DFT results

Ti3VRu2Si4 in Amm2, #38, +3% uniaxial strain parallel to [010] by r2SCAN → maximum distance from V to its first-shell neighbors 3.297 Å, mean transverse normal strain -0.848 %
VCo4Ga3 in Cmcm, #63 by PBEsol → maximum distance from V to its first-shell neighbors 2.479 Å
ZrVW in Imma, #74, +2.4% uniaxial strain parallel to [001] by r2SCAN → maximum distance from V to its first-shell neighbors 2.665 Å, mean transverse normal strain -0.893 %
B19 VPt in Pmma, at 10 GPa by r2SCAN → maximum distance from V to its first-shell neighbors 2.748 Å, change in cell volume -3.482 %
Nb3VAs4Te4 in C2, at 8 GPa by r2SCAN → maximum distance from V to its first-shell neighbors 3.027 Å, change in cell volume -7.864 %
CrV2CN2 in Fmmm, #69, -0.5% (001) biaxial strain by PBEsol → maximum distance from V to its first-shell neighbors 2.207 Å, lattice strain Δd/d_0 of the (001) planes 0.308 %
WV2C in Cmcm, #63, +1% uniaxial strain parallel to [100] by r2SCAN → maximum distance from V to its first-shell neighbors 2.399 Å, mean transverse normal strain -0.323 %
VAg5 in P2/m, at 1.5 GPa by r2SCAN → maximum distance from V to its first-shell neighbors 2.894 Å, change in cell volume -1.391 %
V11Mo in Immm, #71 by r2SCAN → maximum distance from V to its first-shell neighbors 3.046 Å
VTe in Cmcm by PBEsol → maximum distance from V to its first-shell neighbors 2.771 Å
VAu4 in C2/m, #12, -1.6% (001) biaxial strain by PBEsol → maximum distance from V to its first-shell neighbors 2.916 Å, lattice strain Δd/d_0 of the (001) planes 2.195 %
HfTiVTa2C5 in Pm, #6, +1.6% (001) biaxial strain by r2SCAN → maximum distance from V to its first-shell neighbors 2.342 Å, lattice strain Δd/d_0 of the (001) planes -0.961 %
V10Ru in C2/m, #12, -2% (001) biaxial strain by r2SCAN → maximum distance from V to its first-shell neighbors 2.670 Å, lattice strain Δd/d_0 of the (001) planes 2.947 %
NaLiV2Se3S in C2/m, #12, +3% (001) biaxial strain by HSE06 → maximum distance from V to its first-shell neighbors 2.517 Å, lattice strain Δd/d_0 of the (001) planes -1.361 %
V5Ir in Cmmm, #65, -1.5% (100) biaxial strain by r2SCAN → maximum distance from V to its first-shell neighbors 3.040 Å, lattice strain Δd/d_0 of the (100) planes 1.493 %
TlVF8 in Amm2, #38, -1% uniaxial strain parallel to [001] by HSE06 → maximum distance from V to its first-shell neighbors 1.952 Å, mean transverse normal strain 0.416 %
Mg2V2O7 in P-1, -0.5% uniaxial strain along [010] by HSE06 → maximum distance from V to its first-shell neighbors 1.804 Å, mean transverse normal strain 0.071 %
TaVAl6 in Cmmm, #65, +1% (010) biaxial strain by r2SCAN → maximum distance from V to its first-shell neighbors 2.846 Å, lattice strain Δd/d_0 of the (010) planes -0.265 %
V4CoNi3Si4 in Pmm2, #25, P = 2 GPa by r2SCAN → maximum distance from V to its first-shell neighbors 2.980 Å, change in cell volume -1.057 %
VRh in Cmmm, #65, -0.75% uniaxial strain parallel to [010] by r2SCAN → maximum distance from V to its first-shell neighbors 2.798 Å, mean transverse normal strain 0.248 %
Hf2TiVO8 in Pmm2, #25 by r2SCAN → maximum distance from V to its first-shell neighbors 1.984 Å